When ordered In₀.₈₇₅Al₀.₁₂₅As (#216) is calculated with DFT (LDA), the volume is 26.8 Å³ per atom.